Relaxed structures from a DFT study of these cases:
- an O vacancy near the interface of amorphous HfO2 on amorphous InGaZn4O7
- an O vacancy with added NH near the interface of amorphous HfO2 on amorphous InGaZn4O7

They can include metastable forms and reference structures, such as a clean host or a free molecule. Learned potentials proposed many of the starting structures, and made any amorphous part.

A periodic cell (Ga11HHf40In11NO156Zn44, charge +4, net moment 2 μB), relaxed in HSE06:
264
Lattice="11 0 0 0 11 0 0 0 26.5684" pbc="T T T"
O 4.426 8.655 0.035
O 2.992 6.398 0.518
O 0.012 7.087 0.614
In 1.458 2.573 0.888
O 6.773 9.004 0.92
O 9.738 9.489 0.965
Zn 0.129 10.84 1.101
Zn 7.342 7.15 1.202
O 1.91 10.034 1.194
O 6.178 5.586 1.279
Zn 2.856 8.376 1.284
O 1.258 4.537 1.413
O 5.175 0.025 1.527
Zn 5.917 1.843 1.452
In 7.981 10.524 1.609
Zn 4.382 5.947 1.901
O 10.84 1.603 2.028
Zn 3.31 0.083 2.124
O 7.778 1.435 2.336
Zn 10.188 7.859 2.267
O 2.597 1.86 2.483
O 5.317 3.311 2.533
Zn 5.518 9.176 2.496
O 8.862 4.114 2.682
Zn 6.884 4.383 2.693
O 4.197 7.814 2.72
Ga 9.272 2.359 2.793
O 8.421 7.228 2.836
Zn 1.438 5.166 3.193
O 3.422 5.445 3.582
O 7.035 9.928 3.59
Zn 0.958 1.834 3.746
In 3.706 3.215 3.745
O 0.071 6.459 3.699
O 10.269 9.121 3.962
O 3.959 10.513 3.964
In 9.012 5.654 4.153
Zn 5.751 0.195 4.393
O 1.698 3.527 4.42
Ga 3.671 7.122 4.426
Zn 8.189 8.624 4.447
O 9.934 1.834 4.507
O 7.052 4.839 4.615
O 2.176 8.303 4.567
Zn 10.119 10.899 4.725
Ga 0.398 7.886 4.822
O 4.994 2.04 5.016
O 1.26 0.268 5.093
Ga 2.715 9.993 5.152
Zn 6.35 3.321 5.491
O 5.027 7.386 5.618
O 8.229 7.139 5.705
Zn 0.961 4.588 5.932
O 9.975 4.879 5.886
Zn 6.47 6.115 6.043
Zn 9.515 2.982 6.112
O 8.894 10.395 6.137
O 2.228 5.96 6.385
O 5.986 10.806 6.397
O 0.035 7.862 6.609
Ga 1.166 1.26 6.674
Zn 5.332 8.937 6.742
Zn 4.648 1.271 6.757
O 7.724 2.366 6.761
Ga 7.656 0.462 6.95
O 0.388 2.873 6.948
O 5.366 4.484 6.891
O 3.281 9.465 6.855
In 9.419 6.469 7.333
O 2.842 1.071 7.413
Zn 3.663 5.185 7.383
Zn 10.129 9.484 7.352
Zn 1.904 7.487 7.595
O 0.219 0.11 7.774
O 7.635 5.443 8.078
In 6.569 3.603 8.428
O 6.328 8.252 8.37
Ga 2.621 10.347 8.422
O 5.238 1.958 8.514
Zn 0.624 3.777 8.73
O 7.725 0.185 8.768
O 10.683 5.495 8.751
O 3.533 6.778 8.82
O 9.38 8.296 8.768
O 2.6 4 8.855
O 1.543 8.896 8.931
Zn 3.323 2.231 9.191
Zn 4.599 8.263 9.421
Ga 0.256 0.8 9.491
O 4.218 10.163 9.533
Zn 5.783 0.437 9.557
In 6.679 6.389 9.646
O 2.066 0.652 9.833
In 7.684 9.24 9.79
O 10.751 2.472 9.898
O 5.35 4.793 10.1
In 3.308 5.376 10.322
In 10.917 8.762 10.251
Zn 8.24 1.307 10.405
O 7.324 3.033 10.419
Ga 10.188 5.789 10.45
O 10.219 10.701 10.472
O 8.369 6.048 10.914
O 5.996 7.969 10.897
O 4.07 1.895 11.094
O 6.918 10.874 11.107
O 0.448 6.978 11.205
Zn 5.553 3.215 11.399
In 3.377 10.872 11.384
O 8.862 8.739 11.499
Zn 8.336 4.202 11.655
O 10.35 4.458 11.74
Zn 10.78 2.565 11.873
O 1.704 9.691 11.893
O 2.335 4.461 11.95
O 3.733 6.838 12.034
O 9.083 1.512 12.231
Zn 2.107 7.87 12.226
Zn 9.246 10.505 12.191
Zn 2.71 2.616 12.355
Zn 8.258 7.267 12.58
Ga 5.137 7.951 12.585
O 4.624 9.821 12.728
Zn 0.46 5.685 12.877
Zn 6.404 10.686 12.96
O 0.979 1.699 13.167
O 5.027 3.843 13.219
Zn 3.56 5.223 13.272
Zn 0.836 10.691 13.271
O 6.458 6.956 13.506
O 8.04 4.027 13.558
O 6.529 1.499 13.731
O 3.442 1.38 13.776
Ga 8.245 2.204 13.754
O 9.703 6.59 13.808
O 10.148 9.882 13.843
O 1.537 7.202 13.933
Zn 6.39 4.931 14.17
N 0.726 4.364 14.412
Zn 10.831 8.108 14.431
O 7.103 9.521 14.417
O 4.354 8.243 14.73
Hf 4.972 2.231 14.789
Zn 4.02 10.207 14.752
O 9.174 1.31 15.038
O 1.913 10.575 15.011
O 3.329 5.48 15.108
Hf 1.786 1.637 15.172
O 0.21 4.887 15.416
Hf 8.756 10.235 15.405
Hf 9.104 5.78 15.587
Hf 6.295 7.839 15.562
Hf 2.701 7.266 15.734
O 3.139 2.888 15.812
O 7.112 5.949 15.834
O 4.952 0.545 15.971
O 5.559 3.802 15.959
O 8.732 8.019 15.989
H 0.03 3.418 16.117
O 0.783 8.003 16.246
O 0.183 2.469 16.258
O 8.502 3.922 16.252
O 10.327 9.965 16.605
O 7.768 0.392 16.75
O 4.872 6.76 16.819
Hf 3.672 4.528 16.875
Hf 1.366 10.002 16.991
Hf 9.007 2.109 17.06
O 3.035 8.872 17.077
O 6.117 9.057 17.142
O 1.814 0.925 17.265
O 9.898 6.088 17.383
Hf 6.834 4.525 17.547
O 2.472 6.061 17.563
Hf 10.159 8.063 17.636
Hf 6.023 0.09 17.73
O 10.16 0.97 18.335
O 7.481 2.782 18.331
O 10.262 3.532 18.261
Hf 4.513 8.069 18.316
O 4.989 4.388 18.427
Hf 0.811 2.298 18.474
O 2.447 3.638 18.495
O 0.472 9.424 18.742
O 7.693 5.795 18.813
O 4.717 9.991 18.892
O 5.075 1.489 19.049
O 8.797 8.727 18.987
O 7.471 0.274 19.269
Hf 9.618 5.168 19.348
O 0.333 6.983 19.358
Hf 1.921 5.645 19.558
Hf 9.351 10.698 19.714
O 3.055 7.567 19.819
Hf 4.227 3.149 19.904
O 5.694 7.511 19.886
O 0.813 1.89 20.419
O 0.33 4.602 20.424
Hf 7.634 7.772 20.406
Hf 4.414 0.03 20.541
Hf 7.348 2.057 20.517
Hf 1.14 8.641 20.475
O 8.802 3.751 20.57
O 2.458 10.214 20.621
O 3.134 4.583 20.804
O 9.174 1.296 20.941
O 9.063 6.516 20.941
O 5.878 3.517 20.957
O 3.361 1.656 21.14
O 10.908 10.253 21.119
O 8.302 9.526 21.397
O 6.15 0.607 21.457
Hf 10.403 2.967 21.557
Hf 4.441 7.479 21.661
O 4.768 9.533 21.818
Hf 1.644 0.64 21.901
O 2.264 6.64 21.923
O 0.01 7.934 22.172
O 6.593 7.892 22.283
O 4.932 5.694 22.399
O 7.482 2.529 22.68
Hf 6.567 10.075 22.728
Hf 2.988 4.717 22.849
Hf 9.728 6.314 22.824
O 10.912 1.245 22.884
O 1.479 3.414 22.881
Hf 6.36 4.174 22.928
Hf 9.937 9.913 22.943
O 10.059 4.358 23.064
O 1.579 9.772 23.136
O 7.797 5.696 23.243
O 4.497 3.464 23.564
Hf 1.604 7.732 23.558
O 3.725 7.933 23.552
O 8.301 10.897 23.576
O 2.335 1.058 23.845
O 8.964 8.116 23.773
O 5.732 0.62 24.248
Hf 7.082 7.265 24.329
Hf 0.625 2.421 24.525
O 2.453 5.833 24.54
Hf 7.696 1.554 24.621
O 10.994 6.728 24.571
O 6.225 9.059 24.562
O 10.721 9.742 24.839
Hf 4.06 1.943 24.89
O 9.57 2.096 24.938
O 7.262 3.697 24.925
Zn 9.203 4.038 24.911
O 5.613 6.108 25.131
Hf 1.88 10.432 25.189
Hf 3.946 7.198 25.412
O 2.019 8.385 25.456
O 2.433 2.978 25.638
O 0.037 4.104 25.653
O 3.691 0.102 25.79
Hf 9.953 8.146 25.806
O 8.253 7.092 25.999
O 0.822 0.942 26.082
Hf 5.589 10.288 26.105
O 7.331 0.447 26.324
O 5.233 2.626 26.323
Zn 6.016 4.428 26.27
Hf 1.144 5.669 26.297

A periodic cell (Ga11Hf40In11O157Zn44), relaxed in r2SCAN:
263
Lattice="11 0 0 0 11 0 0 0 26.5684" pbc="T T T"
O 4.419 8.635 0.044
O 2.987 6.388 0.539
O 10.985 7.061 0.603
In 1.444 2.557 0.89
O 6.755 8.995 0.925
O 9.731 9.466 0.95
Zn 0.122 10.813 1.119
Zn 7.327 7.151 1.202
O 1.905 9.997 1.203
O 6.175 5.584 1.27
O 1.236 4.53 1.413
Zn 2.879 8.355 1.362
O 5.174 0.015 1.512
Zn 5.895 1.836 1.465
In 7.979 10.518 1.621
Zn 4.394 5.949 1.936
O 10.817 1.586 2.024
Zn 3.312 0.065 2.113
O 7.755 1.453 2.33
Zn 10.169 7.868 2.255
O 2.594 1.84 2.485
O 5.308 3.325 2.515
Zn 5.504 9.145 2.539
O 8.858 4.133 2.672
Zn 6.879 4.385 2.7
Ga 9.255 2.371 2.804
O 8.399 7.255 2.826
O 4.191 7.781 2.782
Zn 1.415 5.175 3.184
O 3.404 5.414 3.564
O 7.025 9.941 3.585
Zn 0.945 1.834 3.74
O 0.064 6.493 3.666
In 3.7 3.215 3.763
O 10.251 9.156 3.933
O 3.974 10.523 3.948
In 8.998 5.692 4.162
Zn 5.765 0.219 4.389
O 1.659 3.539 4.401
O 9.925 1.858 4.517
O 2.157 8.34 4.506
Zn 8.184 8.699 4.521
O 7.038 4.872 4.615
Ga 3.58 7.03 4.561
Zn 10.119 10.923 4.731
Ga 0.385 7.927 4.799
O 5.017 2.035 4.998
O 1.256 0.28 5.071
Ga 2.72 10.005 5.134
Zn 6.364 3.334 5.492
O 5.025 7.383 5.647
O 8.234 7.177 5.705
Zn 1.002 4.665 5.905
O 10.007 4.932 5.893
Zn 9.532 3.03 6.127
Zn 6.48 6.131 6.11
O 8.848 10.348 6.09
O 2.348 6.077 6.202
O 5.969 10.8 6.391
Ga 1.165 1.305 6.644
O 0.074 7.898 6.601
O 7.742 2.383 6.732
Zn 4.661 1.288 6.75
Zn 5.318 8.933 6.775
Ga 7.651 0.47 6.935
O 0.429 2.947 6.913
O 5.335 4.483 6.863
O 3.239 9.442 6.854
Zn 10.136 9.517 7.35
O 2.841 1.083 7.395
Zn 3.669 5.254 7.385
In 9.417 6.525 7.366
Zn 1.979 7.637 7.518
O 0.116 0.208 7.706
O 7.583 5.526 8.039
In 6.573 3.645 8.426
O 6.292 8.292 8.41
Ga 2.632 10.404 8.441
O 5.226 1.993 8.488
Zn 0.58 3.822 8.708
O 7.709 0.225 8.756
O 2.561 4.075 8.828
O 10.653 5.527 8.785
O 3.485 6.864 8.766
O 9.365 8.347 8.754
O 1.493 9.002 8.9
Zn 3.313 2.305 9.151
Ga 0.205 0.843 9.444
Zn 4.589 8.303 9.499
Zn 5.738 0.507 9.599
O 4.183 10.208 9.568
In 6.669 6.437 9.706
O 2.017 0.742 9.83
O 10.601 2.512 9.794
In 7.655 9.289 9.818
O 5.301 4.839 10.085
In 3.255 5.472 10.314
In 10.899 8.806 10.265
Zn 8.226 1.347 10.371
O 7.338 3.1 10.442
O 10.164 10.755 10.443
Ga 10.225 5.84 10.517
O 4.099 1.956 11.02
O 8.379 6.07 10.966
O 5.96 8.04 10.995
O 6.875 10.937 11.11
O 0.505 7.021 11.17
Zn 5.56 3.283 11.391
In 3.335 10.934 11.439
O 8.863 8.758 11.525
Zn 10.684 2.555 11.75
Zn 8.364 4.228 11.692
O 10.411 4.479 11.769
O 2.35 4.537 12.032
O 3.728 6.889 12.044
O 1.668 9.717 11.955
O 9.029 1.514 12.226
Zn 2.675 2.66 12.187
Zn 2.057 7.866 12.199
Zn 9.262 10.531 12.206
Zn 8.223 7.3 12.63
Ga 5.074 8.036 12.731
O 4.583 9.933 12.836
O 0.935 1.737 12.953
Zn 0.718 5.398 12.966
Zn 6.397 10.73 12.969
O 5.169 3.92 13.219
Zn 3.754 5.279 13.262
Zn 0.869 10.728 13.388
O 8.227 4.041 13.627
O 6.43 6.973 13.581
O 3.38 1.637 13.698
O 6.526 1.537 13.794
Ga 8.254 2.194 13.797
O 10.178 9.843 13.827
O 9.586 6.567 13.897
O 1.456 7.064 13.862
Zn 6.525 4.949 14.235
Zn 10.769 8.028 14.324
O 7.135 9.521 14.335
O 0.437 4.031 14.487
O 4.206 8.202 14.697
Hf 4.908 2.253 14.798
Hf 1.535 2.097 14.948
Zn 3.979 10.158 14.917
O 9.297 1.31 14.995
O 3.376 5.527 15.099
O 1.862 10.947 15.116
Hf 9.504 5.181 15.381
Hf 8.759 10.273 15.361
Hf 2.56 7.276 15.638
Hf 6.594 7.749 15.615
O 0.526 4.884 15.71
O 7.481 5.878 15.779
O 3.085 2.922 15.89
O 5.569 3.852 15.925
O 4.911 0.567 15.965
O 0.69 8.047 16.144
O 8.455 3.668 16.197
O 8.518 8.326 16.162
O 0.322 1.978 16.472
O 10.312 10.074 16.617
O 7.734 0.434 16.688
Hf 3.742 4.586 16.863
O 5.292 6.588 16.909
O 2.978 8.919 16.963
O 5.962 9.064 17.035
Hf 1.354 10.216 17.012
Hf 9.146 2 17.073
O 9.812 6.073 17.228
Hf 6.906 4.587 17.476
Hf 10.1 8.058 17.501
O 2.758 6.266 17.61
Hf 5.998 0.034 17.69
O 2.062 0.684 18.074
O 10.302 3.536 18.206
Hf 4.452 7.966 18.189
O 7.54 2.823 18.364
O 5.062 4.304 18.407
O 10.175 0.957 18.525
Hf 0.911 2.257 18.507
O 2.446 3.763 18.503
O 0.407 9.339 18.703
O 7.719 5.837 18.864
O 4.713 9.889 18.892
O 5.108 1.437 19.038
O 8.781 8.656 18.985
O 7.476 0.227 19.208
Hf 9.708 5.157 19.256
O 0.32 6.856 19.275
Hf 1.952 5.608 19.614
Hf 9.328 10.614 19.729
O 5.63 7.448 19.819
Hf 4.256 3.108 19.864
O 3.011 7.569 19.863
Hf 7.613 7.627 20.299
Hf 7.364 2.044 20.414
Hf 1.117 8.615 20.392
O 0.798 1.914 20.504
O 8.821 3.726 20.533
O 0.34 4.581 20.459
Hf 4.395 10.973 20.499
O 2.45 10.139 20.683
O 3.17 4.508 20.831
O 9.089 6.465 20.931
O 9.119 1.229 20.99
O 5.878 3.469 20.958
O 3.36 1.614 21.115
O 10.919 10.238 21.113
O 6.16 0.559 21.409
O 8.309 9.467 21.397
Hf 10.342 2.922 21.557
Hf 4.445 7.453 21.622
O 4.769 9.497 21.814
Hf 1.639 0.617 21.885
O 2.25 6.522 21.936
O 0.028 7.897 22.13
O 6.587 7.831 22.221
O 4.947 5.67 22.391
Hf 6.607 10.022 22.643
O 7.503 2.513 22.682
Hf 9.729 6.277 22.795
O 10.897 1.171 22.925
O 1.491 3.385 22.921
Hf 6.363 4.136 22.915
Hf 2.995 4.676 22.864
Hf 9.948 9.911 22.931
O 10.056 4.32 23.081
O 7.793 5.655 23.228
O 1.541 9.744 23.178
Hf 1.603 7.697 23.528
O 3.714 7.895 23.535
O 4.516 3.426 23.576
O 8.296 10.871 23.57
O 2.339 1.027 23.843
O 8.96 8.075 23.752
O 5.718 0.627 24.257
Hf 7.063 7.235 24.29
Hf 0.617 2.39 24.526
O 6.222 9.041 24.521
Hf 7.689 1.529 24.602
O 2.461 5.794 24.561
O 10.998 6.705 24.556
Hf 4.06 1.904 24.888
O 7.257 3.681 24.945
Zn 9.194 4.021 24.918
O 10.68 9.732 24.855
O 9.561 2.075 24.955
O 5.601 6.09 25.131
Hf 1.86 10.394 25.189
Hf 3.931 7.182 25.418
O 2.002 8.347 25.447
O 2.425 2.951 25.641
O 0.029 4.087 25.658
O 3.68 0.061 25.795
Hf 9.931 8.115 25.784
O 8.216 7.08 25.985
O 0.811 0.908 26.09
Hf 5.59 10.261 26.09
O 7.336 0.415 26.313
O 5.211 2.614 26.336
Zn 6.005 4.409 26.281
Hf 1.141 5.661 26.296
